Relaxed structures from a DFT study of SiHCl3 adsorbed on Si-terminated tetragonal MoSi2(112) precovered with 14.5 F per nm²

They can include metastable forms and reference structures, such as a clean host or a free molecule. Learned potentials proposed many of the starting structures, and made any amorphous part.

A slab (Cl3F18HMo24Si61), relaxed in rev-vdW-DF2 with the first 48 atoms held:
107
Lattice="12.8556 0 0 -3.222 9.6417 0 0 0 27.5" pbc="T T F"
Si 3.178 3.18 6
Si 9.606 3.18 6
Si -0.039 6.394 6
Si 6.389 6.394 6
Si 3.172 9.608 6
Si 9.6 9.608 6
Si 5.609 2.397 6.673
Si 12.036 2.397 6.673
Si 2.392 5.611 6.673
Si 8.82 5.611 6.673
Si -0.825 8.825 6.673
Si 5.603 8.825 6.673
Mo 1.581 1.583 7.321
Mo 8.009 1.583 7.321
Mo 4.793 4.797 7.321
Mo 11.22 4.797 7.321
Mo 1.576 8.011 7.321
Mo 8.004 8.011 7.321
Si 3.982 0.769 7.968
Si 10.41 0.769 7.968
Si 0.765 3.983 7.968
Si 7.193 3.983 7.968
Si 3.977 7.197 7.968
Si 10.404 7.197 7.968
Si 3.196 3.199 8.641
Si 9.624 3.199 8.641
Si -0.02 6.413 8.641
Si 6.407 6.413 8.641
Si 3.191 9.627 8.641
Si 9.619 9.627 8.641
Mo 5.597 2.385 9.289
Mo 12.024 2.385 9.289
Mo 2.38 5.599 9.289
Mo 8.808 5.599 9.289
Mo -0.836 8.813 9.289
Mo 5.591 8.813 9.289
Si 1.57 1.571 9.937
Si 7.997 1.571 9.937
Si 4.781 4.785 9.937
Si 11.209 4.785 9.937
Si 1.564 7.999 9.937
Si 7.992 7.999 9.937
Si 4 0.787 10.609
Si 10.428 0.787 10.609
Si 0.784 4.001 10.609
Si 7.212 4.001 10.609
Si 3.995 7.215 10.609
Si 10.423 7.215 10.609
Mo 3.193 3.187 11.242
Mo 9.595 3.177 11.233
Mo -0.03 6.412 11.23
Mo 6.383 6.381 11.225
Mo 3.183 9.607 11.22
Mo 9.592 9.61 11.241
Si 5.603 2.33 11.889
Si 2.327 5.628 11.903
Si 5.588 8.748 11.898
Si 11.976 2.371 12.044
Si -0.888 8.811 12.043
Si 8.769 5.542 12.056
Si 8.003 1.574 12.426
Si 8.034 7.997 12.447
Si 1.624 1.637 12.52
Si 4.791 4.771 12.489
Si -1.596 4.859 12.495
Si 1.607 8.054 12.491
Mo 4.06 0.806 13.153
Mo 10.361 0.767 13.248
Mo 0.81 4.055 13.156
Mo 4.024 7.19 13.185
Mo 7.166 3.939 13.25
Mo 10.42 7.253 13.255
Si 3.14 3.147 13.807
Si 2.796 9.2 14.246
Si -0.37 6.011 14.355
Si 8.851 9.051 14.436
Si 8.75 2.43 14.519
Si 5.486 2.538 14.514
Si 2.546 5.536 14.521
Si 5.493 8.874 14.462
Si 5.59 5.774 14.567
F 0.697 7.178 14.947
F -0.085 2.964 14.978
F 9.525 6.087 15.034
F -0.051 9.627 15.04
Si 11.342 2.107 15.09
Si 8.129 5.194 15.109
Si -1.42 8.668 15.059
F 0.807 0.452 15.158
F 10.349 3.474 15.356
F 7.125 6.622 15.351
F -0.839 5.456 15.8
F 2.619 9.11 15.851
F 8.33 1.937 15.997
F 5.159 5.287 16.044
F 8.601 8.576 15.957
F 5.442 2.393 16.112
F 2.422 5.487 16.119
F 5.546 8.731 16.061
F 11.461 1.609 16.595
F 8.183 4.73 16.628
F -1.419 8.223 16.582
Cl 2.185 2.454 17.141
Cl 4.337 0.396 18.647
Si 3.33 2.155 18.835
Cl 4.62 3.714 19.056
H 2.406 2.094 19.983

A slab (Cl3F18HMo24Si61), relaxed in rev-vdW-DF2 with the first 48 atoms held:
107
Lattice="12.8556 0 0 -3.222 9.6417 0 0 0 27.5" pbc="T T F"
Si 3.178 3.18 6
Si 9.606 3.18 6
Si -0.039 6.394 6
Si 6.389 6.394 6
Si 3.172 9.608 6
Si 9.6 9.608 6
Si 5.609 2.397 6.673
Si 12.036 2.397 6.673
Si 2.392 5.611 6.673
Si 8.82 5.611 6.673
Si -0.825 8.825 6.673
Si 5.603 8.825 6.673
Mo 1.581 1.583 7.321
Mo 8.009 1.583 7.321
Mo 4.793 4.797 7.321
Mo 11.22 4.797 7.321
Mo 1.576 8.011 7.321
Mo 8.004 8.011 7.321
Si 3.982 0.769 7.968
Si 10.41 0.769 7.968
Si 0.765 3.983 7.968
Si 7.193 3.983 7.968
Si 3.977 7.197 7.968
Si 10.404 7.197 7.968
Si 3.196 3.199 8.641
Si 9.624 3.199 8.641
Si -0.02 6.413 8.641
Si 6.407 6.413 8.641
Si 3.191 9.627 8.641
Si 9.619 9.627 8.641
Mo 5.597 2.385 9.289
Mo 12.024 2.385 9.289
Mo 2.38 5.599 9.289
Mo 8.808 5.599 9.289
Mo -0.836 8.813 9.289
Mo 5.591 8.813 9.289
Si 1.57 1.571 9.937
Si 7.997 1.571 9.937
Si 4.781 4.785 9.937
Si 11.209 4.785 9.937
Si 1.564 7.999 9.937
Si 7.992 7.999 9.937
Si 4 0.787 10.609
Si 10.428 0.787 10.609
Si 0.784 4.001 10.609
Si 7.212 4.001 10.609
Si 3.995 7.215 10.609
Si 10.423 7.215 10.609
Mo 3.192 3.181 11.227
Mo 9.593 3.178 11.221
Mo 6.389 6.382 11.227
Mo 3.177 9.603 11.212
Mo 9.594 9.619 11.239
Mo -0.019 6.416 11.297
Si 5.561 2.35 11.898
Si 2.389 5.583 11.886
Si 5.595 8.735 11.939
Si 11.962 2.373 12.036
Si -0.883 8.829 12.027
Si 8.748 5.539 12.069
Si 7.997 1.568 12.38
Si 1.605 1.62 12.482
Si 4.832 4.765 12.472
Si 11.204 4.81 12.488
Si 8.019 8.028 12.456
Si 1.652 8.072 12.542
Mo 4.046 0.815 13.163
Mo 0.842 4.061 13.164
Mo 4.016 7.147 13.166
Mo 10.405 7.264 13.233
Mo 10.352 0.8 13.255
Mo 7.167 3.906 13.255
Si -0.245 6.216 13.874
Si 2.871 2.835 14.123
Si 2.901 9.29 14.313
Si 5.702 2.264 14.511
Si 2.492 5.604 14.477
Si 5.343 9.018 14.49
Si 8.777 9.064 14.477
Si 8.627 2.271 14.562
Si 5.604 5.764 14.553
F -0.007 2.977 14.968
F 9.543 6.099 15.037
F -0.051 9.538 15.039
Si 11.33 2.256 15.069
Si 8.162 5.168 15.107
F 0.587 7.026 15.088
Si -1.471 8.668 15.072
F 0.823 0.447 15.253
F 10.569 3.705 15.314
F 7.114 6.6 15.308
F 2.721 2.676 15.728
F 2.495 8.966 15.85
F 5.161 5.215 16.002
F 8.559 8.571 15.991
F 8.455 2.024 16.143
F 5.561 2.288 16.108
F 2.46 5.477 16.072
F 5.535 8.744 16.064
F 11.418 1.686 16.552
F 8.201 4.744 16.633
H -0.411 5.192 16.648
F -1.473 8.103 16.555
Si -0.242 5.143 18.118
Cl 0.802 3.455 18.59
Cl 0.77 6.795 18.745
Cl 10.754 5.083 18.953

A slab (Cl3F18HMo24Si61), relaxed in rev-vdW-DF2 with the first 48 atoms held:
107
Lattice="12.8556 0 0 -3.222 9.6417 0 0 0 27.5" pbc="T T F"
Si 3.178 3.18 6
Si 9.606 3.18 6
Si -0.039 6.394 6
Si 6.389 6.394 6
Si 3.172 9.608 6
Si 9.6 9.608 6
Si 5.609 2.397 6.673
Si 12.036 2.397 6.673
Si 2.392 5.611 6.673
Si 8.82 5.611 6.673
Si -0.825 8.825 6.673
Si 5.603 8.825 6.673
Mo 1.581 1.583 7.321
Mo 8.009 1.583 7.321
Mo 4.793 4.797 7.321
Mo 11.22 4.797 7.321
Mo 1.576 8.011 7.321
Mo 8.004 8.011 7.321
Si 3.982 0.769 7.968
Si 10.41 0.769 7.968
Si 0.765 3.983 7.968
Si 7.193 3.983 7.968
Si 3.977 7.197 7.968
Si 10.404 7.197 7.968
Si 3.196 3.199 8.641
Si 9.624 3.199 8.641
Si -0.02 6.413 8.641
Si 6.407 6.413 8.641
Si 3.191 9.627 8.641
Si 9.619 9.627 8.641
Mo 5.597 2.385 9.289
Mo 12.024 2.385 9.289
Mo 2.38 5.599 9.289
Mo 8.808 5.599 9.289
Mo -0.836 8.813 9.289
Mo 5.591 8.813 9.289
Si 1.57 1.571 9.937
Si 7.997 1.571 9.937
Si 4.781 4.785 9.937
Si 11.209 4.785 9.937
Si 1.564 7.999 9.937
Si 7.992 7.999 9.937
Si 4 0.787 10.609
Si 10.428 0.787 10.609
Si 0.784 4.001 10.609
Si 7.212 4.001 10.609
Si 3.995 7.215 10.609
Si 10.423 7.215 10.609
Mo 3.192 3.181 11.226
Mo 9.593 3.178 11.221
Mo 6.388 6.382 11.227
Mo 3.176 9.603 11.214
Mo 9.594 9.619 11.239
Mo -0.019 6.417 11.299
Si 5.56 2.35 11.896
Si 2.389 5.583 11.883
Si 5.596 8.735 11.938
Si 11.962 2.373 12.035
Si -0.884 8.829 12.027
Si 8.748 5.54 12.069
Si 7.996 1.567 12.382
Si 1.606 1.621 12.481
Si 4.83 4.765 12.472
Si 11.205 4.811 12.489
Si 8.02 8.027 12.456
Si 1.649 8.069 12.546
Mo 4.046 0.816 13.163
Mo 0.843 4.061 13.164
Mo 4.016 7.146 13.166
Mo 10.406 7.263 13.233
Mo 10.353 0.798 13.253
Mo 7.166 3.908 13.255
Si -0.247 6.211 13.884
Si 2.869 2.833 14.127
Si 2.906 9.297 14.302
Si 5.699 2.271 14.509
Si 2.492 5.6 14.471
Si 5.347 9.016 14.488
Si 8.786 9.07 14.471
Si 8.633 2.277 14.558
Si 5.607 5.765 14.552
F -0.009 2.983 14.965
F 9.545 6.102 15.033
F -0.047 9.535 15.037
Si 11.333 2.255 15.065
Si 8.165 5.171 15.105
F 0.554 6.995 15.128
Si -1.467 8.664 15.074
F 0.819 0.452 15.224
F 10.556 3.699 15.291
F 7.119 6.601 15.311
F 2.708 2.67 15.733
F 2.502 8.977 15.841
F 5.166 5.22 16.005
F 8.563 8.579 15.987
F 8.454 2.025 16.138
F 5.556 2.291 16.107
F 2.475 5.468 16.067
F 5.534 8.744 16.064
F 11.422 1.69 16.549
F 8.217 4.747 16.632
F -1.485 8.141 16.569
Cl -0.697 5.027 17.612
Cl 1.349 7.487 18.576
H 1.963 4.65 18.698
Si 0.814 5.549 18.911
Cl 0.115 5.343 20.818

A slab (Cl3F18HMo24Si61), relaxed in rev-vdW-DF2 with the first 48 atoms held:
107
Lattice="12.8556 0 0 -3.222 9.6417 0 0 0 27.5" pbc="T T F"
Si 3.178 3.18 6
Si 9.606 3.18 6
Si -0.039 6.394 6
Si 6.389 6.394 6
Si 3.172 9.608 6
Si 9.6 9.608 6
Si 5.609 2.397 6.673
Si 12.036 2.397 6.673
Si 2.392 5.611 6.673
Si 8.82 5.611 6.673
Si -0.825 8.825 6.673
Si 5.603 8.825 6.673
Mo 1.581 1.583 7.321
Mo 8.009 1.583 7.321
Mo 4.793 4.797 7.321
Mo 11.22 4.797 7.321
Mo 1.576 8.011 7.321
Mo 8.004 8.011 7.321
Si 3.982 0.769 7.968
Si 10.41 0.769 7.968
Si 0.765 3.983 7.968
Si 7.193 3.983 7.968
Si 3.977 7.197 7.968
Si 10.404 7.197 7.968
Si 3.196 3.199 8.641
Si 9.624 3.199 8.641
Si -0.02 6.413 8.641
Si 6.407 6.413 8.641
Si 3.191 9.627 8.641
Si 9.619 9.627 8.641
Mo 5.597 2.385 9.289
Mo 12.024 2.385 9.289
Mo 2.38 5.599 9.289
Mo 8.808 5.599 9.289
Mo -0.836 8.813 9.289
Mo 5.591 8.813 9.289
Si 1.57 1.571 9.937
Si 7.997 1.571 9.937
Si 4.781 4.785 9.937
Si 11.209 4.785 9.937
Si 1.564 7.999 9.937
Si 7.992 7.999 9.937
Si 4 0.787 10.609
Si 10.428 0.787 10.609
Si 0.784 4.001 10.609
Si 7.212 4.001 10.609
Si 3.995 7.215 10.609
Si 10.423 7.215 10.609
Mo 3.192 3.181 11.226
Mo 9.593 3.178 11.221
Mo 6.388 6.382 11.227
Mo 3.176 9.603 11.214
Mo 9.594 9.619 11.238
Mo -0.019 6.417 11.299
Si 5.56 2.351 11.896
Si 2.389 5.583 11.884
Si 5.596 8.735 11.937
Si 11.962 2.373 12.035
Si -0.883 8.829 12.027
Si 8.748 5.54 12.069
Si 7.996 1.567 12.382
Si 1.606 1.621 12.481
Si 4.83 4.765 12.472
Si 11.205 4.811 12.489
Si 8.02 8.027 12.456
Si 1.65 8.069 12.546
Mo 4.046 0.816 13.162
Mo 0.843 4.061 13.164
Mo 4.016 7.147 13.167
Mo 10.406 7.263 13.234
Mo 10.353 0.798 13.253
Mo 7.166 3.908 13.255
Si -0.247 6.212 13.883
Si 2.868 2.833 14.127
Si 2.907 9.298 14.302
Si 5.699 2.271 14.509
Si 2.49 5.603 14.473
Si 5.347 9.016 14.489
Si 8.784 9.069 14.471
Si 8.632 2.276 14.559
Si 5.607 5.765 14.551
F -0.01 2.983 14.965
F 9.545 6.103 15.033
F -0.046 9.535 15.036
Si 11.333 2.255 15.064
Si 8.165 5.171 15.106
F 0.559 6.996 15.125
Si -1.468 8.667 15.074
F 0.822 0.455 15.226
F 10.555 3.699 15.289
F 7.119 6.601 15.311
F 2.708 2.67 15.733
F 2.503 8.979 15.841
F 5.166 5.22 16.005
F 8.564 8.579 15.987
F 8.454 2.025 16.139
F 5.556 2.293 16.108
F 2.474 5.469 16.07
F 5.534 8.744 16.064
F 11.421 1.69 16.549
F 8.218 4.747 16.633
F -1.485 8.142 16.568
Cl -0.707 5.044 17.602
Cl 1.323 7.524 18.558
H 1.93 4.691 18.749
Si 0.777 5.593 18.921
Cl 0.037 5.428 20.816

A slab (F18Mo24Si60), relaxed in rev-vdW-DF2 with the first 48 atoms held:
102
Lattice="12.8556 0 0 -3.222 9.6417 0 0 0 27.5" pbc="T T F"
Si 3.178 3.18 6
Si 9.606 3.18 6
Si -0.039 6.394 6
Si 6.389 6.394 6
Si 3.172 9.608 6
Si 9.6 9.608 6
Si 5.609 2.397 6.673
Si 12.036 2.397 6.673
Si 2.392 5.611 6.673
Si 8.82 5.611 6.673
Si -0.825 8.825 6.673
Si 5.603 8.825 6.673
Mo 1.581 1.583 7.321
Mo 8.009 1.583 7.321
Mo 4.793 4.797 7.321
Mo 11.22 4.797 7.321
Mo 1.576 8.011 7.321
Mo 8.004 8.011 7.321
Si 3.982 0.769 7.968
Si 10.41 0.769 7.968
Si 0.765 3.983 7.968
Si 7.193 3.983 7.968
Si 3.977 7.197 7.968
Si 10.404 7.197 7.968
Si 3.196 3.199 8.641
Si 9.624 3.199 8.641
Si -0.02 6.413 8.641
Si 6.407 6.413 8.641
Si 3.191 9.627 8.641
Si 9.619 9.627 8.641
Mo 5.597 2.385 9.289
Mo 12.024 2.385 9.289
Mo 2.38 5.599 9.289
Mo 8.808 5.599 9.289
Mo -0.836 8.813 9.289
Mo 5.591 8.813 9.289
Si 1.57 1.571 9.937
Si 7.997 1.571 9.937
Si 4.781 4.785 9.937
Si 11.209 4.785 9.937
Si 1.564 7.999 9.937
Si 7.992 7.999 9.937
Si 4 0.787 10.609
Si 10.428 0.787 10.609
Si 0.784 4.001 10.609
Si 7.212 4.001 10.609
Si 3.995 7.215 10.609
Si 10.423 7.215 10.609
Mo 3.193 3.186 11.238
Mo 9.595 3.178 11.233
Mo -0.03 6.413 11.23
Mo 6.383 6.38 11.225
Mo 3.184 9.607 11.221
Mo 9.592 9.61 11.242
Si 5.605 2.33 11.89
Si 2.327 5.628 11.903
Si 5.586 8.748 11.898
Si 11.975 2.371 12.044
Si -0.886 8.812 12.043
Si 8.771 5.54 12.059
Si 8.005 1.576 12.431
Si 8.031 7.991 12.44
Si 1.623 1.634 12.519
Si 4.789 4.77 12.491
Si -1.597 4.862 12.496
Si 1.609 8.054 12.491
Mo 4.064 0.804 13.152
Mo 10.363 0.765 13.246
Mo 0.809 4.054 13.153
Mo 4.023 7.19 13.19
Mo 7.166 3.941 13.253
Mo 10.422 7.265 13.259
Si 3.141 3.147 13.787
Si 2.797 9.202 14.25
Si -0.372 6.016 14.355
Si 8.833 9.032 14.428
Si 8.761 2.439 14.523
Si 5.484 2.54 14.521
Si 2.532 5.537 14.525
Si 5.493 8.876 14.463
Si 5.593 5.774 14.567
F -0.08 2.964 14.986
F 9.53 6.092 15.035
F 0.728 7.151 14.95
F -0.024 9.612 15.043
Si 11.354 2.097 15.09
Si 8.133 5.199 15.111
Si -1.429 8.701 15.075
F 0.867 0.491 15.22
F 10.342 3.463 15.346
F 7.13 6.626 15.352
F -0.846 5.454 15.794
F 2.624 9.124 15.855
F 8.326 1.935 15.992
F 5.163 5.291 16.045
F 8.611 8.583 15.961
F 5.391 2.406 16.117
F 2.42 5.404 16.119
F 5.551 8.733 16.061
F 11.459 1.606 16.597
F 8.191 4.731 16.627
F -1.403 8.204 16.58
